When Ca₃Cu₂Sn₄ [C2/m, #12] is calculated with r2SCAN, the total DOS at the Fermi energy calculated with SOC is 0.35 per eV per atom. When ordered SrPt₂Sn₀.₅Si₁.₅ [P4̄m2, #115] is calculated with r2SCAN, the total DOS at the Fermi energy calculated with SOC is 0.40 per eV per atom. When MgPtSn₂ [Cmcm, #63] is calculated with r2SCAN, the total DOS at the Fermi energy calculated with SOC is 0.30 per eV per atom. When Fe3Sn7 [Im-3m] is calculated with r2SCAN, the total DOS at the Fermi energy calculated with SOC is 0.62 per eV per atom. When AsTeY [P4/nmm, #129] is calculated with r²SCAN+rVV10, the total DOS at the Fermi energy calculated with SOC is 0.34 per eV per atom. When AuBa₅Ni [C2/c, #15] is calculated with r2SCAN, the total DOS at the Fermi energy calculated with SOC is 0.61 per eV per atom. We ran r2SCAN on Hf₂Sb [I4/mmm, #139] and found that its total DOS at the Fermi energy calculated with SOC is 0.50 per eV per atom. When Ca3Au2Zn2P4 [P-3m1] is calculated with r2SCAN, the total DOS at the Fermi energy calculated with SOC is 0.06 per eV per atom. When AlCoHfRu [F4̄3m, #216] is calculated with r2SCAN, the total DOS at the Fermi energy calculated with SOC is 0.02 per eV per atom and the SOC-corrected cohesive energy is 5.77 eV per atom. We ran r2SCAN on Pd₂RhSn₄ [R3̄m, #166] and found that its total DOS at the Fermi energy calculated with SOC is 0.34 per eV per atom. When C₂SbSc₄Te [P6̄m2, #187] is calculated with r2SCAN, the total DOS at the Fermi energy calculated with SOC is 0.30 per eV per atom. We ran r2SCAN on Cu6AuZn [P-6m2] and found that its total DOS at the Fermi energy calculated with SOC is 0.29 per eV per atom. When La4Au2In5 [P2/m] is calculated with r2SCAN, the total DOS at the Fermi energy calculated with SOC is 0.72 per eV per atom. We ran r²SCAN+rVV10 on Y5Si2Bi2 [Cmce] and found that its total DOS at the Fermi energy calculated with SOC is 0.59 per eV per atom. When Ga₄PdPt [P4/mmm, #123] is calculated with r2SCAN, the total DOS at the Fermi energy calculated with SOC is 0.35 per eV per atom. When Ba₅I₅Rh [C2/m, #12] is calculated with r²SCAN+rVV10, the total DOS at the Fermi energy calculated with SOC is 0.32 per eV per atom. When Ba₃Mg₂O₉Pu [P3̄m1, #164] is calculated with r2SCAN, the total DOS at the Fermi energy calculated with SOC is 0.15 per eV per atom. When LuPt₂Si₂ [P4/nmm, #129] is calculated with r2SCAN, the total DOS at the Fermi energy calculated with SOC is 0.47 per eV per atom and the SOC-corrected cohesive energy is 5.82 eV per atom. We ran r2SCAN on Ga5AlSn [P4/mmm] and found that its total DOS at the Fermi energy calculated with SOC is 0.38 per eV per atom. We ran r2SCAN on CaIn₂Pt₄Y [P6̄m2, #187] and found that its total DOS at the Fermi energy calculated with SOC is 0.38 per eV per atom. When HfNi5 [Cmmm] is calculated with r2SCAN, the total DOS at the Fermi energy calculated with SOC is 0.98 per eV per atom and the SOC-corrected cohesive energy is 5.06 eV per atom. We ran r2SCAN on Mo₂Ta [P4/mmm, #123] and found that its total DOS at the Fermi energy calculated with SOC is 0.44 per eV per atom. When Pd9Sb2Te [P4/mmm] is calculated with r2SCAN, the total DOS at the Fermi energy calculated with SOC is 0.72 per eV per atom. When Cu₆Sn₆Sr [Immm, #71] is calculated with r2SCAN, the total DOS at the Fermi energy calculated with SOC is 0.31 per eV per atom.